amorphous In-Zn oxide (In:Zn = 1:2), Zn atom (bonded to 4 O and 1 H; to 5 O without the defect; 1.91 Å from the defect) at an O vacancy holding two H (charge +2; as one H on metal and a hydroxyl; the missing O was bonded to 2 In and 2 Zn; nearest metals In at 2.1 Å, Zn at 2.1 Å, Zn at 2.4 Å, In at 2.8 Å and Zn at 3.0 Å) | r2SCAN meta-GGA (remark: not checked against measurements; a learned potential made the glass; without the cell's charged background, about 0.2 eV higher per unit of positive charge; with the core hole its sign may differ) | Zn 1s binding energy shift in the initial-state approximation, relative to the Zn mean in the pristine film 0.24 eV | initial-state Zn 1s core-level binding energy shift relative to the same atom in the defect-free structure 0.48 eV
amorphous Ga-Zn oxide (Ga:Zn = 1:5), Zn atom (bonded to 4 O; 2.62 Å from the defect) at an O vacancy holding one H (charge +1; as H on metal; the missing O was bonded to 1 Ga and 3 Zn; nearest metals Ga at 1.8 Å, Zn at 2.1 Å, Zn at 2.6 Å, Zn at 2.8 Å and Ga at 3.2 Å) | r2SCAN meta-GGA (remark: not checked against measurements; a learned potential made the glass; without the cell's charged background, about 0.2 eV higher per unit of positive charge; with the core hole its sign may differ) | Zn 1s binding energy shift in the initial-state approximation, relative to the Zn mean in the pristine film 0.62 eV | initial-state Zn 1s core-level binding energy shift relative to the same atom in the defect-free structure 0.26 eV